Computed values

Q: What does PBE+D3 give for CdMg$_{2}$P$_{2}$ in P$\bar{4}$m2?
A: The density of electronic states g(E) within roughly 0.4 eV on either side of the Fermi level is 0.119 states/eV per atom.

Task: estimate the HSE06 hybrid DFT result for a two-dimensional structure of MoSeTe (parallel-stacked bilayer, Se on top of Te).
Answer: theoretical bandgap 1.22 eV

Task: estimate the CHGNet 0.3.0 (machine-learned potential) result for HgCdS$_{2}$ in P3m1 (superlattice period 3 + 3).
Answer: average volume per atom 26.6 Å³/atom

Task: estimate the MACE-MPA-0 (machine-learned potential) result for Pb$_{2}$Al$_{4}$CaBaSi$_{2}$ in P3m1 (superlattice period 1 + 1).
Answer: average volume per atom 26.0 Å³/atom